Computed values

| formula | symmetry | case | functional | remark | result | experimental value |
|---|---|---|---|---|---|---|
| ordered Ge0.5Si0.5O2 | Cmmm, no. 65 | -1.5% biaxial strain in the (001) plane, {001} in the parent tetragonal cell | PBEsol | - | calculated widest gap near the Fermi level 3.142 eV; calculated gap between filled and empty levels 3.142 eV | - |
| HgZn5Se6 | Pm | neutral Se vacancy (site 2 of 6), 24-atom cell | r2SCAN | - | calculated widest gap near the Fermi level 1.216 eV; calculated gap between filled and empty levels 1.216 eV | - |
| C | R-3m | under +0.5% of biaxial strain in the (111) plane | PBE0 | - | calculated widest gap near the Fermi level 6.110 eV; calculated gap between filled and empty levels 6.110 eV | unstrained C (phase not stated): band gap = 5.5 eV (indirect) |
| ordered Zr0.5Ti0.5S2 | Pmmn, no. 59 | Fe at the Ti position, 1-in-4 replacement | HSEsol | - | calculated widest gap near the Fermi level 0.675 eV; calculated gap between filled and empty levels 0.675 eV; net spin moment of the cell 4 μB; largest spin moment on one atom 3.431 μB | - |
| ScInN2 | P2/m | - | r2SCAN | - | calculated widest gap near the Fermi level 1.968 eV; calculated gap between filled and empty levels 1.968 eV | - |
| zirconia | Ccce, no. 68 | F at the O position, biaxial ε∥ = +1.5% on (110), 25% F | r2SCAN | doubtful: the moment doesn't fit the electron count, so bands are partly filled on this k-mesh | calculated widest gap near the Fermi level 3.667 eV; calculated gap between filled and empty levels 0.000 eV | undoped ZrO2 (phase not stated): band gap = 5.8 eV |
| YAl3O6 | R3, no. 146 | Ge at the Al position (site 1 of 3), 8.33% Ge doping | mBJ | - | calculated widest gap near the Fermi level 3.761 eV; calculated gap between filled and empty levels 0.917 eV | - |
| CdZn5S6 | P3m1, no. 156 | neutral S vacancy defect (site 3 of 6), supercell size: 36 atoms | PBE | - | calculated widest gap near the Fermi level 1.423 eV; calculated gap between filled and empty levels 1.423 eV | - |